DFT results

single Ru adatom on Cu(100) with Ge in a quarter of its top layer / r²SCAN+rVV10 (remark: functionals disagree on its spin; the added element's arrangement is assumed) / dTS(ad–Cu), shortest, lowest-barrier hop 2.35 Å / zTS − z_top(clean) for the lowest-barrier hop 1.56 Å / Bader charge at the transition state for the most favourable hop 0.09 e / adatom local spin magnetic moment, magnitude, by Hirshfeld analysis at the saddle of the minimum-barrier hop 2.21 μB